DFT results

InO (indium monoxide) (I4/mmm, tetragonal) was studied in revPBE0, where its calculated minimum direct band gap equals 2.303 eV. Pt2B (P63/mmc) was studied in GGA-PBEsol, where its average volume per atom equals 12.5 A^3/atom. Co4P4Se3S (R3) was studied in optPBE-vdW, where its average volume per atom equals 14.7 A^3/atom. W$_2$VC$_2$N (Amm2, orthorhombic) was studied in r²SCAN, where its formation enthalpy equals -0.50 eV atom⁻¹. Zr$_3$SeS$_5$ (R3, rhombohedral) ((0001)-plane biaxial strain: +1%, cell clamped out of plane) was studied in rVV10 (remark: without LO-TO splitting), where its highest Γ-point phonon frequency equals 298 cm-1. Within r²SCAN, Sc$_4$AsSe$_3$ (Cmmm, orthorhombic) (under biaxial strain of +1% in the (001) plane) (remark: without LO-TO splitting) is found to have a highest Γ-point phonon frequency of 259 cm-1. Within GGA-PBEsol, LiCsTeBr$_5$Cl (P1, triclinic) is found to have an arithmetic mean of the Voigt and Reuss shear moduli of 4.45 GPa, a VRH-averaged elastic modulus E of 11.79 GPa, a maximum phonon frequency at Γ (simulation cell) of 275.4 cm-1, a mixing enthalpy with respect to P312 CsLiTeCl$_6$ and P312 CsLiTeBr$_6$ of -0.493 meV/atom, a Poisson's ratio from the Hill-averaged bulk and shear moduli of 0.326 and a longitudinal sound velocity v$_l$ (polycrystalline) of 2.210 km/s. Within HSE, PtPdMg$_2$Sr$_2$Si$_4$ (C222, orthorhombic) is found to have a lowest optical phonon frequency at Γ (imaginary shown as negative) of 75.52 cm-1.